Simulation summary

Formula & Space group & Case & Method & Density of states within about 0.4 eV of the Fermi energy [states/eV per atom] \\
\hline
LiPd7 & Fm-3m & neutral Pd vacancy (next to 12 Pd), 32-atom cell & DFT (r2SCAN) & 1.075 \\
cubic Nb$_6$AlIn & Pm$\bar{3}$ & neutral niobium on the indium site, calculated in a cell of 32 atoms & DFT (r2SCAN) & 1.133 \\
TiCrP & P-62m & Nb substituting for Cr, 1 in 9 & DFT (r2SCAN) & 0.645 \\
trigonal WMoN$_2$ & P3m1 & - & DFT-PBEsol & 0.375 \\